Calculated properties

When a vacant Ge site near the interface between a SiO$_2$ layer and the underlying Si$_{0.5}$Ge$_{0.5}$(001) held at the in-plane lattice constant of Si (Si$_{0.5}$Ge$_{0.5}$ side of interface 1, d = 3.7 Å, NN = 1 Ge + 3 Si) is calculated with DFT-HSE06 (remark: one site in one model; this method missed its lab check), the transition level above valence band of Si0.5Ge0.5 (0/-1) is 0.57 eV, the transition level below conduction band of Si0.5Ge0.5 (0/-1) is 0.16 eV, the transition level above valence band of amorphous SiO2 (0/-1) is 4.55 eV, the transition level below conduction band of amorphous SiO2 (0/-1) is 2.92 eV, the transition level above valence band of Si0.5Ge0.5 (-1/-2) is 0.72 eV and the transition level below conduction band of Si0.5Ge0.5 (-1/-2) is 0.02 eV.
When a Ge vacancy near the interface of a HfO$_2$/SiO$_2$ bilayer on Si$_{0.5}$Ge$_{0.5}$(001) strained to match Si (IF 1, upper (001) Si$_{0.5}$Ge$_{0.5}$ face against SiO$_2$, depth 1.7 Å in Si$_{0.5}$Ge$_{0.5}$, NN: 4 Si) is calculated with TASK (remark: one site in one model; one charge is only metastable; the defect moves or rebonds away from this site; includes a wider rearrangement of the stack; not converged with the cell's size; the same calculation in HSE06 missed its lab check), the transition level above valence band of Si0.5Ge0.5 (+1/0) is -0.30 eV.